MnInAsSe (R3m, no. 160); r²SCAN (remark: not the ground state); elastic constant C33 87.51 GPa; elastic constant C44 17.15 GPa; largest spin moment on one atom 4.492 μB; Poisson's ratio (Hill average) 0.330; longitudinal speed of sound in a polycrystal 4.118 km/s; transverse speed of sound in a polycrystal 2.076 km/s
HfTiZr$_{2}$Te$_{8}$ (C2, no. 5); r²SCAN; density of states within about 0.4 eV of the Fermi level 0.332 states/eV per atom
NbNi$_{7}$ (P$\bar{6}$m2, no. 187); LDA; density of states within about 0.2 eV of the Fermi level 1.292 states/eV per atom
LaAuPb (P6$_{3}$mc, no. 186), +1.5% shear strain between [1-100] and [0001]; GGA-PBEsol; lowest optical phonon at the zone centre (negative if imaginary) 55.31 cm⁻¹
RuNi$_{5}$Si$_{6}$ (Pmm2, no. 25); WC; energy of formation -0.54 eV/atom
Hf$_{3}$TiBi$_{2}$As$_{2}$ (P$\bar{3}$m1, no. 164), P-3m1 order with 50% unlike pairs; PET-MAD-S 1.6 (machine-learned potential); transverse speed of sound in a polycrystal 2.296 km/s; elastic Debye temperature 272.5 K
KCuH$_{3}$ (P6$_{3}$/mmc, no. 194); PET-OMat-S (machine-learned potential); volume 13.0 Å³/atom
C12H9NOS2 (P21/c), at 1 GPa; HSE06+D3(BJ) (remark: without LO-TO splitting); top optical phonon 3306 cm-1
WC-type zirconium monotelluride; r2SCAN+D3(BJ)-ATM; energy of formation -1.08 eV/atom
Mg$_{4}$SSe$_{3}$ (Amm2, no. 38), +1.2% biaxial strain in the (001) plane; HSE; mean electron mass 0.22 m_e
AlMoN$_{2}$ (P$\bar{3}$m1, no. 164); MACE-MPA-0 (machine-learned potential); energy of formation -0.67 eV/atom
CdSc$_{2}$O$_{4}$ (P$\bar{4}$2m, no. 111); HSE; bulk modulus 82 GPa